{"compound": "IrRhZnAl", "space_group": "F-43m", "system": "Ni substituting for Rh, 1 in 8", "method": "DFT (LDA)", "remark": "doubtful: it includes the strain energy of another functional's geometry", "energy of substitution [eV]": 0.49}